{"formula": "monoclinic Ag4ZnCdAl2Te8", "sg": "C2", "xc": "DFT (r2SCAN)", "density [g/cm³]": 5.622, "mean distance to the nearest neighbour [Å]": 2.679, "lattice constant a [Å]": 8.978, "lattice constant b [Å]": 12.35, "lattice constant c [Å]": 8.972, "β of the conventional cell [°]": 90.05}
{"formula": "orthorhombic ordered Cd0.75Zn0.25Te (110)", "sg": "Pmc2_1", "case": "8.6 Å thick", "xc": "DFT (PBEsol)", "electron affinity [eV]": 3.8}
{"formula": "monoclinic In2F3", "sg": "C2/m", "xc": "PET-MAD-S 1.6 (machine-learned potential)", "shear modulus (Hill average) [GPa]": 16.51, "Young's modulus (Hill average) [GPa]": 42.95, "Poisson's ratio (Hill average)": 0.301, "longitudinal speed of sound in a polycrystal [km/s]": 3.307, "transverse speed of sound in a polycrystal [km/s]": 1.765, "elastic Debye temperature [K]": 224.1}
{"formula": "hexagonal BaCuSb (11-20)", "sg": "P6_3/mmc", "case": "9.1 Å thick", "xc": "r2SCAN+D3(BJ)", "electron affinity [eV]": 2.5}
{"formula": "tetragonal MgZr4Cu", "sg": "P4/mmm", "case": "neutral missing Cu atom, relative to the pure elements, supercell of 24 atoms", "xc": "r2SCAN+SOC", "formation energy [eV]": 1.0}
{"formula": "Mn4AuC2As", "sg": "P-6m2", "case": "Fe substituting for Mn (site 1 of 2), 1 in 16", "xc": "PBEsol+DMFT", "largest lasting moment of a d shell in the paramagnet [μB]": 2.528, "largest instantaneous moment of a d shell [μB]": 2.951}
{"formula": "monoclinic CaPdGa2Si", "sg": "C2", "xc": "HISS", "calculated band gap [eV]": 0.0}
{"formula": "monoclinic Hf2Ti2N3 (001)", "sg": "C2/m", "case": "10.1 Å thick", "xc": "hybrid DFT (HSE06)", "remark": "doubtful: it includes the strain energy of another functional's geometry", "surface energy [J/m2]": 2.1}
{"formula": "orthorhombic PbCdSnTe3 (100)", "sg": "Imm2", "case": "6.6 Å thick", "xc": "vdW-DF2", "remark": "doubtful", "density of states within about 0.2 eV of the Fermi level [states/eV per atom]": 0.416}
{"formula": "hexagonal WMoIr3Co3", "sg": "P-6m2", "xc": "OFR2", "density of states within about 0.4 eV of the Fermi level [states/eV per atom]": 0.691, "spin polarisation near the Fermi level [%]": 5.88, "largest spin moment on one atom [μB]": 0.780}
{"formula": "monoclinic Ga2Ge2O7 (010)", "sg": "P2_1/c", "case": "4.9 Å thick", "xc": "r2SCAN+D3(BJ)-ATM", "electron affinity [eV]": 5.2}
{"formula": "rhombohedral Nb7Mn6", "sg": "R-3m", "xc": "PET-OMat-S (machine-learned potential)", "formation energy [eV/atom]": -0.1}
{"formula": "Ca2Al2O5", "sg": "Ima2", "xc": "DFT (LDA)", "calculated widest gap near the Fermi level [eV]": 3.653, "calculated gap between filled and empty levels [eV]": 3.653}
{"formula": "La2Co2GeSi", "sg": "P4mm", "xc": "DFT (PBEsol)", "lattice constant a [Å]": 4.057, "lattice constant c [Å]": 7.092}
{"formula": "trigonal Hf2SnS3Se3", "sg": "P3m1", "case": "neutral Se-on-S antisite (site 1 of 3), supercell of 63 atoms", "xc": "SCAN+rVV10", "calculated widest gap near the Fermi level [eV]": 0.485, "calculated gap between filled and empty levels [eV]": 0.485}
{"formula": "orthorhombic Sc2Ga3AlN6", "sg": "Cmmm", "xc": "r2SCAN+rVV10", "hole mass (harmonic mean over directions) [m_e]": 0.407}
{"formula": "monoclinic MgGa2Se2Te2", "sg": "C2", "case": "In-on-Mg substitution, 1 out of 5", "xc": "hybrid DFT (HSE06)", "calculated widest gap near the Fermi level [eV]": 1.645, "calculated gap between filled and empty levels [eV]": 0.000}
{"formula": "tetragonal CuAl2AsSe2", "sg": "I-4m2", "case": "Sb-on-Se substitution, 1 out of 10", "xc": "DD-r2SCANH", "calculated gap between filled and empty levels [eV]": 0.912, "net spin moment of the cell [μB]": 1, "largest spin moment on one atom [μB]": 0.202}
{"formula": "trigonal CdHgSTe", "sg": "P3m1", "case": "neutral Cd-on-Te antisite (site 3 of 3), relative to the pure elements, supercell of 36 atoms", "xc": "PBEsol+D3(BJ)", "remark": "doubtful: it includes the strain energy of another functional's geometry", "formation energy [eV]": 2.9}
{"formula": "orthorhombic Pd6NiIn5", "sg": "Immm", "xc": "DFT (PBEsol)", "density of states within about 0.4 eV of the Fermi level [states/eV per atom]": 0.522, "shear modulus (Hill average) [GPa]": 26.66, "Young's modulus (Hill average) [GPa]": 75.23, "Poisson's ratio (Hill average)": 0.411, "longitudinal speed of sound in a polycrystal [km/s]": 4.048, "transverse speed of sound in a polycrystal [km/s]": 1.576}
{"formula": "tetragonal YRu2Ga2B", "sg": "P4/mmm", "case": "neutral Ru-on-Ga antisite, relative to the pure elements, supercell of 24 atoms", "xc": "DFT (PBEsol)", "formation energy [eV]": 2.3}
{"formula": "tetragonal Ta3Mo4Cr (110)", "sg": "P4/mmm", "case": "11.1 Å thick", "xc": "hybrid DFT (HSE06)", "calculated band gap [eV]": 0.0}
{"formula": "Pt3Cu2Al3", "sg": "P4mm", "case": "neutral Al-on-Cu antisite (next to 8 Al and 4 Pt), 32-atom cell", "xc": "TM", "density of states within about 0.4 eV of the Fermi level [states/eV per atom]": 0.376}
{"formula": "trigonal Cs2PbCl6", "sg": "P-3m1", "xc": "DFT (PBEsol)", "shear modulus (Hill average) [GPa]": 5.02, "Young's modulus (Hill average) [GPa]": 13.15, "elastic constant C11 [GPa]": 27.80, "elastic constant C12 [GPa]": 9.67, "elastic constant C13 [GPa]": 4.67}
{"formula": "orthorhombic CaAgCu2Ni2", "sg": "Imm2", "xc": "SevenNet-0 (machine-learned potential)", "shear modulus (Hill average) [GPa]": 37.05, "Young's modulus (Hill average) [GPa]": 98.88, "energy of mixing from CaAgCu4 and CaAgNi4 in the F-43m structure [meV/atom]": -4.332, "Poisson's ratio (Hill average)": 0.335, "longitudinal speed of sound in a polycrystal [km/s]": 4.503, "transverse speed of sound in a polycrystal [km/s]": 2.245}
{"formula": "orthorhombic Ga3AlN2P2", "sg": "Amm2", "case": "Zn-on-Ga substitution (site 1 of 2), 1 out of 18", "xc": "DFT (r2SCAN)", "lattice constant a [Å]": 3.454, "lattice constant b [Å]": 7.073, "lattice constant c [Å]": 9.989, "mean distance from the doped site to its 4 nearest neighbours [Å]": 2.215, "change in volume per atom [%]": -0.181}
{"formula": "tetragonal Ti2PdSi2 (100)", "sg": "P4/mbm", "case": "12.4 Å thick", "xc": "hybrid DFT (HSE06)", "density of states within about 0.2 eV of the Fermi level [states/eV per atom]": 0.459}
{"formula": "orthorhombic B5PAs2Sb2 (010)", "sg": "Imm2", "case": "6.9 Å thick", "xc": "vdW-DF2", "electron affinity [eV]": 4.6}
{"formula": "rhombohedral SrMoF6", "sg": "R-3", "case": "Bi-on-Mo substitution, 1 out of 4", "xc": "DFT (r2SCAN)", "remark": "doubtful: two programs disagree under PBEsol", "lattice constant a [Å]": 6.113, "change in volume per atom [%]": 0.067}
{"formula": "tetragonal SrAg6Sn2", "sg": "P4/mmm", "case": "Cu-on-Ag substitution (14-fold site), 1 out of 24", "xc": "DFT (r2SCAN)", "lattice constant a [Å]": 4.700, "lattice constant c [Å]": 8.944, "mean distance from the doped site to its 14 nearest neighbours [Å]": 2.971, "change in volume per atom [%]": -0.744}
{"formula": "tetragonal Ru2Ge3", "case": "Mo-on-Ge substitution (5-fold site), 8.33% Mo substitution", "xc": "DFT (r2SCAN)", "net spin moment of the cell [μB]": 2, "largest spin moment on one atom [μB]": 1.079}
{"formula": "tetragonal SrGaAlSe4 (100)", "sg": "P4/nbm", "case": "3.8 Å thick", "xc": "DFT (PBEsol)", "electron affinity [eV]": 3.4}